compound & space group & theory & result \\
\hline
PbZrHf$_{2}$ & Cmcm & r2SCAN, with independent particles & film extinction coefficient at 193 nm 2.35; film refractive index at 193 nm 1.43; thickness for OD 3 at 193 nm 46 nm \\
HfCo2B2 & I4/mmm & r2SCAN, with independent particles & film extinction coefficient at 193 nm 1.70; film refractive index at 193 nm 2.09; thickness for OD 3 at 193 nm 62 nm \\
Th$_{3}$SiBi$_{2}$ & Fddd & r2SCAN, with independent particles & film extinction coefficient at 193 nm 2.60; film refractive index at 193 nm 1.09; thickness for OD 3 at 193 nm 43 nm \\
CuMgAs & P4/nmm & r2SCAN with the gap of HSE06, with independent particles & film extinction coefficient at 193 nm 2.66; film refractive index at 193 nm 1.59 \\
GaFe$_{8}$ & I4/mmm & r2SCAN, with independent particles & film extinction coefficient at 193 nm 1.44; film refractive index at 193 nm 1.39; thickness for OD 3 at 193 nm 76 nm \\
Nb$_{2}$C & P$\bar{3}$m1 & r2SCAN+D4, with independent particles & film extinction coefficient at 193 nm 2.34; film refractive index at 193 nm 1.66 \\
SnGa$_{3}$Ba & I4mm & r2SCAN+rVV10, with independent particles & film extinction coefficient at 193 nm 2.09; film refractive index at 193 nm 0.66 \\
Mo$_{2}$Tb$_{2}$C$_{3}$ & C2/m & r2SCAN, with independent particles & film extinction coefficient at 193 nm 2.01; film refractive index at 193 nm 1.68; thickness for OD 3 at 193 nm 53 nm \\
cubic Laves phase Zn$_{2}$Mg & - & r2SCAN, with independent particles & film extinction coefficient at 193 nm 1.79; film refractive index at 193 nm 0.24; thickness for OD 3 at 193 nm 68 nm \\
Sr2PbO4-type SnCd$_{2}$O$_{4}$ & - & r2SCAN with the gap of HSE06, with independent particles & film extinction coefficient at 193 nm 0.50; film refractive index at 193 nm 2.18 \\
η-AuSn4 & Ccce & r2SCAN, with independent particles & film extinction coefficient at 193 nm 1.95; film refractive index at 193 nm 0.59 \\
LiSb2Te4 & R-3m & r2SCAN+rVV10, with independent particles & film extinction coefficient at 193 nm 1.28; film refractive index at 193 nm 0.93 \\
BiHgNa$_{3}$ & R3m & r2SCAN+rVV10 with the gap of HSE06, with independent particles & film extinction coefficient at 193 nm 1.46; film refractive index at 193 nm 0.70; thickness for OD 3 at 193 nm 79 nm \\
AlNi$_{2}$Gd$_{2}$ & Immm & r2SCAN, with independent particles & film extinction coefficient at 193 nm 1.79; film refractive index at 193 nm 1.32; thickness for OD 3 at 193 nm 61 nm \\
In$_{3}$Np & Pm$\bar{3}$m & r2SCAN, with independent particles & film extinction coefficient at 193 nm 2.29; film refractive index at 193 nm 0.95; thickness for OD 3 at 193 nm 49 nm \\
CuCaGe$_{2}$O$_{6}$ & C2/c & r2SCAN+U with the gap of HSE06, with independent particles & film extinction coefficient at 193 nm 0.34; film refractive index at 193 nm 2.08 \\